Computed values

With r²SCAN+rVV10, we obtain for the β-Si₃N₄(0001) surface bearing 6.0 OH and 6.0 NH per nm², with adsorbed NH₃ (molecular adsorption, coverage 0.67 nm⁻²) (remark: the surface is metastable, as it has a lower form) a net Bader charge on the adsorbate of 0.08 e and a vacuum level shift on adsorption of -0.54 eV.